non-SCC DFTB (tight binding) predicts that fluorite-type SiO2 in Fm-3m has an energy per atom referenced to the C2 structure of 1569 meV/atom.
MACE-MPA-0 (machine-learned potential) gives Hf3ZrC4 in Pm-3m a G_VRH of 199.9 GPa, a Young's modulus E in the Hill approximation of 485.6 GPa, an elastic tensor component C11 of 555.7 GPa, an elastic tensor component C12 of 147.4 GPa, an elastic tensor component C44 of 197.2 GPa and a νH of 0.214.